Calculated properties

Formula, System, Method, Remark, ¹¹⁵In quadrupolar coupling constant C_Q [MHz]
amorphous InGaZnO4 of low density (5.53 g/cm³), "In atom (bonded to 6 O at 2.08 to 2.55 Å), defect-free, quenched sample 8", r²SCAN with semicore states, "such values missed their lab check, which had only other elements; a learned potential made the glass", -199